Na2PdCl4 (sodium palladium chloride) in P4/ncc, #130, (0 0 1) slab, top layer PdCl4, then 4 Na by DFT-r2SCAN -> surface formation energy 0.17 J/m2
Sn3Ge (tin germanide) in P-4m2, #115, (1 0 0) slab, top layer a half layer of SnGe, then 2 Sn by DFT-r2SCAN -> directionally averaged tensile surface stress 0.4 N/m
HfTiO4 (hafnium titanium oxide) in I-4m2, #119, point defect V_{O}, site 4e at 0 0 0.21 by r2SCAN with HSE06 band edges (remark: further charges may be stable; By its imaginary polar vibration the perfect crystal would distort at 0 K, and these numbers are for the undistorted form) -> spectral width of the emission at T = 300 K (h⁺ capture, initial q = +1) 0.67 eV
Mg2HgCdS4 (magnesium mercury cadmium sulfide) in I-42m, #121, (1 0 2) slab, top layer Mg2HgCdS4, then Mg2HgCdS4, from the bulk band edges by DFT-HSE06 -> CBM depth below vacuum 4.19 eV